First-principles data

r²SCAN predicts that La$_2$Au$_4$Al$_3$ (#64) has a bulk resistivity times mean free path along the axis where the product is largest of 27.1 ×10⁻¹⁶ Ω m². r²SCAN+U gives MnCrSbF$_6$ (#15) a pressure coefficient of the band gap dE_g/dP of -36.4 meV/GPa, a computed derivative of the band gap with respect to ln V of 1.46 eV, a computed change in the smallest direct energy gap per unit volumetric strain of 1.31 eV, a logarithmic volume derivative of the magnetic moment of 0.08 and a bulk modulus of 40.1 GPa. r²SCAN gives La2Pt4GeAs3 (P-4m2) a 400–700 nm absorption cross section per volume of a sphere in water in the small-particle limit of 16 μm²/μm³ and a 700–1350 nm absorption cross section per volume of a sphere in water in the small-particle limit of 7.8 μm²/μm³. r²SCAN predicts that Y3RuIr2In2Sn (Amm2) has an unscreened Drude ħω_p of 2.78 eV, a lowest bare plasma energy over all polarisations of 2.33 eV, a lowest plasmon energy of 14.32 eV, a quasi-static Q$_{LSPR}$ (−ε$_1$/ε$_2$) at 633 nm of 0.07, a solar absorptivity of the opaque material of 43 % and a daylight transmittance of a 10 nm film of 30 %.